one Nb atom on a substrate-free 1T-HfSe2 single layer with an isolated Se vacancy in the upper atomic plane of Se, activated state for permeation through the membrane by r2SCAN+rVV10 (remark: the spin state depends on the k-mesh) => Hirshfeld magnetic moment of Nb 0.90 μ_B, total magnetic moment 1 μ_B